DFT results

Ba2Zn3Sn [Pmm2] / PBEsol / average DOS within approximately ±0.2 eV of the Fermi level 0.698 states/eV per atom / Hill shear modulus 17.55 GPa / E_VRH 45.33 GPa / free-carrier plasma energy averaged over all directions 2.931 eV / mean ρ0 × λ over crystal directions 26.75 10⁻¹⁶ Ω m² / ν (Hill average) 0.292